According to RPBE ΔSCF on r²SCAN+rVV10 geometries, an O atom (in Cl2MoO; bonded to Mo, and to Al of the surface) of the adsorbed product of the step MoO2Cl2 → MoOCl2* + O* on bare Al(111) (coverage 0.91 per nm²) (remark: its lab check passed, but had no case like this; the product may have lower forms) has an E_B(O 1s) (E_F = 0, calibrated to one experimental line) of 530.31 eV.
At the PBE0-D3(BJ) level, the gas-phase reaction ReF6 + NH3 → ReF5(NH2) + HF (remark: not checked against measurements; spin-orbit coupling is treated only roughly; the barrier from the reactants' complex may be much higher) shows a single-step enthalpy barrier at 298 K from separated reactants of 60.4 kJ mol⁻¹ and an activation entropy ΔS‡ at 298 K and 1 bar, elementary step, referenced to the isolated reactants of -153 J/(mol K).
According to PBE0-D3(BJ), gaseous IrBr3 (remark: a ground state's spin is unsure) has an E(singlet) − E(triplet) of 19.7 kJ mol⁻¹ and an energy of the quintet relative to the triplet of 26.5 kJ/mol.
According to LAK on r²SCAN geometries, an In atom (neighbours O at 2.08, 2.10, 2.11 and 2.13 Å; nearest metal Zn at 3.02 Å; 4.91 Å from the defect) at an O vacancy (charge +1; the missing O was bonded to 2 In and 2 Zn; nearest metals In at 1.9 Å, Zn at 2.2 Å, In at 2.3 Å, Zn at 2.6 Å and In at 3.4 Å) in amorphous oxide with a metal composition of In:Ga:Zn = 4:2:3 (remark: not checked against measurements; a learned potential made the glass; the isotropic part lacks core polarization; this form is never the stable one in HSE06) has an A_iso(¹¹⁵In) of 32.9 MHz, a smallest-magnitude principal value of the ¹¹⁵In hyperfine tensor of 31.9 MHz, a principal hyperfine parameter A_ii of ¹¹⁵In (second largest in magnitude) of 31.9 MHz and a ¹¹⁵In hyperfine coupling tensor principal component (largest in magnitude) of 34.9 MHz.